OH-covered m-HfO2(-111) (terminal hydroxyls: 2.3 nm⁻², bridging hydroxyls: 2.3 nm⁻²), bis(cyclopentadienyl)ruthenium adsorbed, supercell area 1.31 nm², p_gas = 10 Pa by transition-state theory on r2SCAN+rVV10 (remark: not checked against measurements; the reference surface relaxed to a lower form) → log10 of the equilibrium fractional coverage by the intact molecule, ignoring reactions (250 °C) -5.1